WSeS on BiOBr
functional: r2SCAN+rVV10 with HSE06 band edges
remark: this method failed a lab check: barrier for holes
valence band discontinuity ΔE_v (positive if higher in BiOBr): -2.02 eV

junction between Y₀.₅Bi₀.₅Al₀.₂₅Sc₀.₇₅O₃ and BaTiO₃ on a (001) KTa₀.₇₅Nb₀.₂₅O₃ substrate
functional: a dielectric-dependent hybrid+SOC
valence band discontinuity ΔE_v (positive if higher in Y₀.₅Bi₀.₅Al₀.₂₅Sc₀.₇₅O₃): 0.615 eV
computed band gap of Y₀.₅Bi₀.₅Al₀.₂₅Sc₀.₇₅O₃: 4.05 eV
computed band gap of BaTiO₃: 3.20 eV

Ti₂AlN (0001) (P6₃/mmc)/Nd₂O₂Se (0001) (P3̄m1) interface
functional: r2SCAN+rVV10
shortest distance across the interface: 1.97 angstrom
potential step due to the interface dipole: 2.67 eV

TeO₃ (101̄1) (R3̄c)/Al₂O₃ (011̄2) (R3̄c) interface, lattice match 3
functional: r2SCAN+rVV10
work of separation per unit area: 1.94 J m⁻²
shortest distance across the interface: 1.75 angstrom
potential step due to the interface dipole: 2.75 eV

AlScO₃ perovskite
functional: r2SCAN
computed E_g: 5.19 eV

Cu₂CdSiTe₄ (001) (I4̄2m)/NiO (100) (Fm3̄m) interface
functional: r2SCAN+rVV10
work of separation per unit area: 0.795 J m⁻²
shortest distance across the interface: 2.02 angstrom
potential step due to the interface dipole: 0.402 eV

junction between In₀.₈₇₅Ga₀.₁₂₅As₀.₈₁₂₅P₀.₁₈₇₅ and In₀.₇₅Ga₀.₂₅As₀.₃₁₂₅P₀.₆₈₇₅ on a (001) InP substrate
functional: HSE06+SOC
conduction band discontinuity ΔE_c (positive if higher in In₀.₇₅Ga₀.₂₅As₀.₃₁₂₅P₀.₆₈₇₅): 0.275 eV
valence band discontinuity ΔE_v (positive if higher in In₀.₈₇₅Ga₀.₁₂₅As₀.₈₁₂₅P₀.₁₈₇₅): 0.265 eV
computed band gap of In₀.₈₇₅Ga₀.₁₂₅As₀.₈₁₂₅P₀.₁₈₇₅: 0.551 eV
computed band gap of In₀.₇₅Ga₀.₂₅As₀.₃₁₂₅P₀.₆₈₇₅: 1.09 eV

TaNi₂ (110) (I4/mmm)/Ga₂O₃ (0001) (R3̄c) interface
functional: r2SCAN+rVV10
shortest distance across the interface: 1.96 angstrom
potential step due to the interface dipole: 0.909 eV